With GFN1-xTB (tight binding), we obtain for BeAg2I4 (I-42m) a directionally averaged hole effective mass (harmonic mean) of 0.831 m0, a Hill shear modulus of 6.75 GPa, an E_VRH of 17.73 GPa, a C11 of 18.93 GPa and a C12 of 11.35 GPa. Calculations on Sr2AlNbO6 (Fm-3m) (+4.5% uniaxial strain along [111]) with r²SCAN yield a volume of 12 Å³/atom. With r2SCAN+D3(BJ), we obtain for Zr₂GeAsTe₂ (P4̄m2) a DOS within ~0.2 eV of EF of 0.296 states/eV per atom. With AM05, we obtain for YCu2Ag2Zn2 (Imm2) a DOS within ~0.4 eV of EF of 0.427 states/eV per atom. Calculations on TiPt6Si4 (P-6m2) with GGA-PBEsol yield a lowest Γ-point phonon frequency excluding acoustic modes (imaginary reported as negative) of 29.56 cm⁻¹. Calculations on MgSe2 (Pnnm) (on the lattice of MgTe2) with r²SCAN yield a calculated bandgap energy of 1.0 eV. Calculations on Ga₃AlAs₂Sb₂ (Pmm2) (under biaxial strain of -0.8% in the (100) plane) with HSE yield a lattice parameter a of 4.204 Å, a b lattice parameter of 4.153 Å, a cell length c of 11.73 Å, a ρ of 5.104 g/cm³, a ⟨dNN⟩ of 2.523 Å and a shortest Al–neighbor distance in the first coordination shell of 2.494 Å. Calculations on Sb₂AlNAs₂ (P3m1) with r²SCAN (remark: without LO-TO splitting) yield a maximum zone-center phonon frequency (no LO-TO splitting) of 400 cm⁻¹. Calculations on zinc-blende ZnSe (F-43m) (-3% uniaxial strain along [111]) with GLLB-SC yield a calculated bandgap energy of 2.2 eV. Experiment gives ZnSe (F-43m) a band gap of 2.7 eV (p-type). With MS-B86bl, we obtain for InGaPAs (R3m) (under biaxial strain of -4.5% in the (0001) plane) an energy difference ΔE with respect to the unstrained lattice of 45.76 meV/atom and an average in-plane stress (σxx + σyy)/2 (tensile > 0) of -6.917 GPa. With r²SCAN, we obtain for Zr3PdZn2 (P4mm) a phonon-limited basal-plane resistivity at 300 K of 65.50 uOhm cm, a phonon-induced electrical resistivity in the c direction at 300 K of 130.5 uOhm cm, an electron-phonon coupling constant λ of 0.588 and an electron mean free path at 300 K of 3.011 nm. Calculations on Mg₃ZnSe₄ (Amm2) (under biaxial strain of -2% in the (010) plane) with r²SCAN yield a largest Se–ligand distance in the first coordination shell of 2.603 Å and a strain component in the direction normal to (010) of 2.134 %.